Crystal; Symmetry; System; Theory; Remark; Highest optical phonon frequency at Γ [cm-1]
tetragonal Na₂LiTaS₄; P4̄2m; +2% uniaxial strain along [100], other dimensions held; PBEsol; without LO-TO splitting; 441